Calculated properties

## InGaZnO4 quenched into the amorphous state at 3 K ps⁻¹, Ga atom (bonded to 4 O; 2.70 Å from the defect) at interstitial H (charge +1; as a hydroxyl; nearest metals In at 2.6 Å, Zn at 2.6 Å, In at 2.6 Å, Ga at 2.7 Å and Zn at 2.9 Å)
DFT (r2SCAN) results
remark: such values missed their lab check; a learned potential made the glass; includes a lasting rearrangement of the glass
⁷¹Ga NMR quadrupolar coupling parameter C_Q: 16.5 MHz
EFG asymmetry parameter η: 0.78